The reaction GeH4(g) → GeH3* + H* (dissociative adsorption) at the two atoms of one dimer (bare Si and bare Si) on otherwise Cl-covered Si(001)-2×1 (2.36 nm² cell) was studied in HSE06-D3(BJ)//r2SCAN+rVV10 with a CCSD(T) cluster correction (remark: not checked against measurements), where its adsorption energy before reaction (negative if bound) equals -0.56 eV and its reaction energy (from the separated reactants to the product) equals -2.57 eV.
The etch step (*O)2SiF2 + CH2F2(g) → (*O)SiF3 + *OCH2F (CH2F2 breaking the Si-O back bond; once the site has reacted with 1 HF) on amorphous SiO₂ surface with a coverage of 4.1 OH/nm² (at the Si that starts bonded to F at 1.57, F at 1.58, O at 1.60 and O at 1.61 Å, whose 1.61 Å bond breaks, 1.45 nm² cell) was studied in HSE06-D3(BJ)//r2SCAN+rVV10 with a CCSD(T) cluster correction (remark: not checked against measurements; one patch of a glass that a learned potential made; one site of one small amorphous model; the surface is metastable, as it has a lower form), where its adsorption energy before reaction (negative if bound) equals -0.44 eV and its reaction energy (from the separated reactants to the product) equals -0.41 eV.
The etch step (*Si)GeF3 + H(g) → *Si• + GeHF3(g) (H• breaking the last Ge-Si back bond, from the Ge side; once the site has reacted with 2 F2) on (100)-(2×1) Si₀.₅Ge₀.₅ with one F on each dimer atom (at a site where one Ge atom starts bonded to F at 1.70, F at 1.74, F at 1.75, Si at 2.38 Å, 1.22 nm² cell) was studied in RPBE//r2SCAN+rVV10 (remark: not checked against measurements; one random arrangement of the alloy), where its adsorption energy before reaction (negative if bound) equals 0.03 eV and its reaction energy (from the separated reactants to the separated products) equals -2.29 eV.
Within RPBE//r2SCAN+rVV10, the reaction O-H* + TiCl4 → O-TiCl3* + HCl (first ligand exchange) on monoclinic HfO₂(-111) with hydroxyl coverages of 2.3 OH/nm² (terminal) and 2.3 OH/nm² (bridging) (1.31 nm² cell) (remark: not checked against measurements) is found to have an adsorption energy before reaction (negative if bound) of -0.13 eV, a reaction energy (from the separated reactants to the separated products) of -0.38 eV, a reaction energy (from the separated reactants to the adsorbed products, before desorption) of -0.34 eV and a desorption energy of the gaseous product of -0.04 eV.
Within ωB97M-V//r2SCAN+rVV10, the ligand transfer F* + Si(CH3)4 → CH3* + SiF(CH3)3, which hands CH3 to a top Si atom (originally bonded to 3 N and 1 F) on (0001) surface of β-Si₃N₄ covered with 6.0 F/nm² and 6.0 NH/nm² (1.50 nm² cell) (remark: not checked against measurements) is found to have an adsorption energy before reaction (negative if bound) of -0.40 eV, a reaction energy (from the separated reactants to the separated products) of 0.04 eV, a reaction energy (from the separated reactants to the adsorbed products, before desorption) of -0.57 eV and a desorption energy of the gaseous product of 0.61 eV.
Within r2SCAN+rVV10, the reaction O-H* + MgCp2 → O-Mg(C5H5)* + CpH (first ligand exchange) on hydroxylated MgO(111), with 13.1 bridging OH per nm² (0.91 nm² cell) (remark: not checked against measurements) is found to have an adsorption energy before reaction (negative if bound) of -1.51 eV, a reaction energy (from the separated reactants to the separated products) of -0.80 eV, a reaction energy (from the separated reactants to the adsorbed products, before desorption) of -1.17 eV and a desorption energy of the gaseous product of 0.37 eV.
The ligand transfer O* + Htfac → O-H* + tfac* (tfac = trifluoroacetylacetonate), which hands tfac to a top In atom (originally bonded to 5 O) on bare bixbyite In2O3(111) (1.78 nm² cell) was studied in ωB97M-V//r2SCAN+rVV10 (remark: not checked against measurements), where its adsorption energy before reaction (negative if bound) equals -1.40 eV, its reaction energy (from the separated reactants to the product) equals -1.64 eV and its reaction energy (from the separated reactants to the product, in the surface's lowest form found) equals -2.38 eV.
The reaction Ge-H* + AlMe2(OiPr) → Ge-AlMe(OiPr)* + CH4 (ligand exchange on a hydrogen-ended surface) on germanium (100)-(2×1) surface, dimer dangling bonds each saturated by one H (1.28 nm² cell) was studied in ωB97M-V//r2SCAN+rVV10 (remark: not checked against measurements), where its adsorption energy before reaction (negative if bound) equals -0.68 eV, its reaction energy (from the separated reactants to the separated products) equals -0.99 eV, its reaction energy (from the separated reactants to the adsorbed products, before desorption) equals -1.25 eV and its desorption energy of the gaseous product equals 0.26 eV.
The reaction Ga(CH3)3(g) → Ga(CH3)2* + CH3* (dissociative adsorption; Ga(CH3)2 goes to the N atom and CH3 to the Al atom) at two bonded surface atoms (bare Al and bare N) on clean AlN(11-20) surface (1.07 nm² cell) was studied in HSE06-D3(BJ)//r2SCAN+rVV10 (remark: not checked against measurements), where its adsorption energy before reaction (negative if bound) equals -2.57 eV and its reaction energy (from the separated reactants to the product, at the best site found) equals -2.19 eV.
Within r2SCAN+rVV10, the reaction O-H* + Ta(NtBu)(NEt2)3 → O-Ta(NtBu)(NEt2)2* + HNEt2 (first ligand exchange) on amorphous InGaZnO4 with 6.9 OH per nm² (1.16 nm² cell) (remark: not checked against measurements; one patch of a glass that a learned potential made) is found to have an adsorption energy before reaction (negative if bound) of -1.60 eV, a reaction energy (from the separated reactants to the separated products) of -1.66 eV, a reaction energy (from the separated reactants to the separated products, at the best site found) of -2.48 eV and a reaction energy (from the separated reactants to the adsorbed products, before desorption) of -1.61 eV.
Within HSE06-D3(BJ)//r2SCAN+rVV10 with a ωB97M-V cluster correction, the etch step (*Si)3CH + HF(g) → (*Si)2CH2 + *SiF (HF breaking the C-Si back bond) on SiC (4H polytype, (000-1) surface, each top C singly H-terminated) (0.98 nm² cell) (remark: not checked against measurements; on the hexagonally stacked one of this polytype's two terraces) is found to have an adsorption energy before reaction (negative if bound) of -0.17 eV.
Within ωB97M-V//r2SCAN+rVV10, the ligand transfer F* + Sn(acac)2 → acac* + SnF(acac), which hands acac to a top Al atom (originally bonded to 5 F) on α-AlF₃(11-20) (1.39 nm² cell) (remark: not checked against measurements) is found to have an adsorption energy before reaction (negative if bound) of -2.52 eV, a reaction energy (from the separated reactants to the separated products) of -1.72 eV, a reaction energy (from the separated reactants to the adsorbed products, before desorption) of -2.03 eV and a desorption energy of the gaseous product of 0.30 eV.
Within ωB97M-V//r2SCAN+rVV10, the reaction Zn(C2H5)2(g) + H* → ZnC2H5* + C2H6(g) (exchange with a surface group; the molecule's C atom bonds to the surface group's H atom, and the rest of the molecule stays on the surface) at a surface P atom on H-covered 2×2 InP(001) surface (one H on each dimer, 1.39 nm² cell) (remark: not checked against measurements) is found to have an adsorption energy before reaction (negative if bound) of -0.79 eV, a reaction energy (from the separated reactants to the separated products) of -1.27 eV, a reaction energy (from the separated reactants to the adsorbed products, before desorption) of -1.62 eV and a desorption energy of the gaseous product of 0.35 eV.
Within HSE06-D3(BJ)//r2SCAN+rVV10, the etch step CH3Cl(g) → CH3 (on 1 N) + Cl (on 1 Ga) (CH3Cl breaking its C-Cl bond) on unpassivated GaN(10-10) surface (0.99 nm² cell) (remark: not checked against measurements) is found to have an adsorption energy before reaction (negative if bound) of -0.83 eV and a reaction energy (from the separated reactants to the product) of -2.56 eV.
The reaction MoO2Cl2 → MoO2Cl* + Cl* (dissociative adsorption) on clean (101) facet of anatase TiO₂ (1.16 nm² cell) was studied in r2SCAN+rVV10 (remark: not checked against measurements), where its adsorption energy before reaction (negative if bound) equals -1.43 eV and its reaction energy (from the separated reactants to the product) equals -1.78 eV.
Within RPBE//r2SCAN+rVV10, the reaction O-H* + SiMe3(NMe2) → O-SiMe3* + HNMe2 (first ligand exchange) on hydroxylated alpha-Al₂O₃ (0001) surface with 15.3 bridging OH groups per square nanometre (1.37 nm² cell) (remark: not checked against measurements) is found to have an adsorption energy before reaction (negative if bound) of 0.29 eV and a reaction energy (from the separated reactants to the separated products) of 0.33 eV.